the cyclic adsorbate cyclo[C(CCH$_{3}$)CHCH(O)CHCH] on a Ru(10-11) slab was studied in rev-vdW-DF2, where its shortest C–Ru bond length between adsorbate and surface equals 2.08 Å, its shortest O–Ru bond length between adsorbate and surface equals 2.09 Å, its maximum C–C bond distance in the adsorbate equals 1.53 Å and its internal C-O bond length of the adsorbate equals 1.45 Å.